{"formula": "AgNbS3", "sg": "R3c", "case": "+2.4% uniaxial strain along [1-100]", "xc": "DFT-PBEsol", "energy relative to the unstrained cell [meV/atom]": 1.989, "uniaxial stress, positive in tension [GPa]": 1.512}
{"formula": "NbTaLi2O6", "sg": "R-3", "case": "+1.5% uniaxial strain along [0001], other dimensions held", "xc": "SevenNet-l3i5 (machine-learned potential)", "energy relative to the unstrained cell [meV/atom]": 1.894, "uniaxial stress, positive in tension [GPa]": 3.664}
{"formula": "Mo3WS8", "sg": "Imm2", "case": "+1.2% biaxial strain in the (010) plane", "xc": "MACE-MPA-0+D3(BJ) (machine-learned potential)", "energy relative to the unstrained cell [meV/atom]": 5.501, "mean in-plane stress, positive in tension [GPa]": 3.998}
{"formula": "TiSnBa2O6", "sg": "P4/mmm", "case": "-1% biaxial strain in the (110) plane", "xc": "DFT-PBE", "energy relative to the unstrained cell [meV/atom]": 3.017, "mean in-plane stress, positive in tension [GPa]": -3.293}
{"formula": "Ga2PAs", "sg": "Cm", "case": "+0.8% uniaxial strain along [001]", "xc": "MACE-MPA-0 (machine-learned potential)", "energy relative to the unstrained cell [meV/atom]": 0.407, "uniaxial stress, positive in tension [GPa]": 0.733}
{"formula": "W2VCN2", "sg": "Cm", "case": "-3% biaxial strain in the (010) plane", "xc": "PET-MAD-S 1.6 (machine-learned potential)", "energy relative to the unstrained cell [meV/atom]": 37.85, "mean in-plane stress, positive in tension [GPa]": -21.83}
{"formula": "indium monoselenide (InSe)", "case": "2D form, -1.6% uniaxial strain in its plane, at right angles to a shortest lattice vector", "xc": "SevenNet-0 (machine-learned potential)", "energy relative to the unstrained cell [meV/atom]": 0.969, "uniaxial stress, positive in tension [N/m]": -0.540}
{"formula": "rubidium hydroxide (RbOH)", "sg": "Cmcm", "case": "+1.5% shear strain between [010] and [001]", "xc": "DFT-PBE", "energy relative to the unstrained cell [meV/atom]": 0.011, "shear stress [GPa]": 0.026}
{"formula": "CoPtOSe", "sg": "R3m", "case": "+0.8% biaxial strain in the (0001) plane", "xc": "PET-OMat-S (machine-learned potential)", "energy relative to the unstrained cell [meV/atom]": 1.000, "mean in-plane stress, positive in tension [GPa]": 1.292}
{"formula": "hunchunite (PbAu2)", "case": "+1.2% biaxial strain in the (110) plane", "xc": "SCAN", "energy relative to the unstrained cell [meV/atom]": 1.887, "mean in-plane stress, positive in tension [GPa]": 1.269}
{"formula": "TaNi3", "sg": "Pmmn", "case": "-1.2% uniaxial strain along [010]", "xc": "EAM (force field)", "energy relative to the unstrained cell [meV/atom]": 1.597, "uniaxial stress, positive in tension [GPa]": -3.636}
{"formula": "silver sulphide (Ag2S)", "sg": "Cmcm", "case": "-2.4% biaxial strain in the (100) plane", "xc": "MACE-MPA-0 (machine-learned potential)", "remark": "doubtful: it relaxed to a cell whose proportions differ from the given one's by over 8%", "energy relative to the unstrained cell [meV/atom]": 1.086, "mean in-plane stress, positive in tension [GPa]": -0.215}